DFT results

| compound | symmetry | system | theory | remark | theoretical VBM–CBM gap [eV] | lab value |
|---|---|---|---|---|---|---|
| wurtzite magnesium sulfide | - | (11-20) facet, thickness t = 14.1 Å | r2SCAN+D4 | - | 4.12 | - |
| RuTa4W | - | thin film exposing the (110) face, ~9 Å thick, outermost Ru replaced by Co | r2SCAN | - | 0.00 | - |
| CsNaCuP | P21/m | - | HSE06 | - | 1.39 | - |
| Co4NbTi5 | P4/mmm | (110) facet, thickness t = 4.2 Å | PBEsol | - | 0.00 | - |
| CoCuFeGe2 | Pmma | - | AM05 | - | 0.00 | - |
| SbSe2 | C2/m | 2D form, 4L | HSE06+D3 | - | 1.32 | - |
| Ag2Cu2O6Te | - | thin film exposing the (010) face, around 9 Å in thickness, indices relative to the ordered structure's axes, outermost Cu exchanged for Zn | HSE06 | - | 1.98 | - |
| Ir2CuO6 | P42/mnm | (100) surface, 6.7 Å film | HSE06 | - | 0.00 | - |
| GaPt2Zr2 | C2/c | (100) facet, thickness t = 17.7 Å | HSE06 | - | 0.00 | - |
| PbSe6Sn5 | C2/m | (010) facet, thickness t = 12.7 Å | HSEsol+SOC | - | 0.91 | - |
| ScIn2Ga2N5 | Cm | - | HSE06 | - | 2.18 | - |
| Au5Cu4Ga2 | C2/m | - | HSE06 | - | 0.00 | - |
| Pd2Sc3Zn | P4/mmm | (110) facet, thickness t = 9.3 Å | PBEsol | - | 0.00 | - |
| Mg4SeTe3 | R3m | (11-20) surface, 6.7 Å film | HSEsol | - | 3.10 | - |
| Sc6Sb3AsSe2 | C2/m | (010) surface, 17.7 Å film | r2SCAN+D3(BJ) | - | 0.00 | - |
| CrP | I41md | (100) surface, 9.0 Å film | PBEsol | doubtful | 0.00 | - |
| Mn2Co2SiGe | P-6m2 | (11-20) surface, 7.9 Å film | vdW-DF2 | - | 0.00 | - |
| La2NiO6Zn | R-3 | (11-20) facet, thickness t = 5.5 Å | HSE06 | - | 1.57 | - |
| CdF6Hf | Fm-3m | (001) facet, thickness t = 4.2 Å | r2SCAN | - | 5.01 | - |
| Cd2MgSSe2 | Cmc2_1 | (100) facet, thickness t = 12.6 Å | r2SCAN+D4 | - | 2.40 | - |
| Cu2HgS2Se2Si | Fmm2 | - | HSE06 | - | 1.34 | - |
| Nb2TeSe5 | Pm | - | r2SCAN+D3(BJ) | - | 0.00 | - |
| Br4Cl2HfIn2 | C2/m | (110) facet, thickness t = 11.7 Å | HISS | - | 3.92 | - |
| strontium iron niobate | P2_1/c | - | HISS | not the ground state | 3.72 | Sr2FeNbO6 (cubic double perovskite, Fm-3m): band gap = 2.06 eV |